Calculations on the appearance of F⁺ from gaseous WHF4 under electron impact (co-products: WHF3 + 2 e⁻) with PBE0-D3(BJ)//ωB97X-D3(BJ) (remark: not checked against measurements) yield a thermochemical threshold energy at 0 K of 22.25 eV.
Calculations on the gas-phase dissociative ionization e⁻ + tBuOH → tBu⁺ + OH + 2 e⁻ (parent molecule: tert-butanol) with r²SCAN-D4//ωB97X-D3(BJ) yield a thermochemical threshold energy at 0 K of 10.50 eV.
Calculations on the dissociative attachment process e + SiHClI2 → I + SiHClI⁻ in the gas phase with PBE0-D3(BJ)//ωB97X-D3(BJ) (remark: not checked against measurements) yield a thermochemical threshold energy at 0 K of 0.55 eV.
With r²SCAN-D4//ωB97X-D3(BJ), we obtain for the HfCl2 + H⁻ channel of DEA to gaseous HfHCl2 (remark: not checked against measurements) a thermochemical threshold energy at 0 K of 2.47 eV.